compound  case  method  remark  coverage-averaged reaction energy, 0 → this coverage [eV]  mean energy change of the reaction on going from 4.2 nm⁻² to this coverage [eV]
N adsorbed on clean Ni(100), coverage 8.3 nm⁻²  reaction 1/2 N2(g) → N(surface), A = 0.96 nm² per surface cell  RPBE//r2SCAN+rVV10  r2SCAN+rVV10 missed its lab check; its electronic state is in doubt  -0.35  -0.13